DFT results

intermetallic MnFePt2Ni8 (space group C2/m) by rev-vdW-DF2 (remark: doubtful: it includes the strain energy of another functional's geometry) => E_form -0.1 eV/atom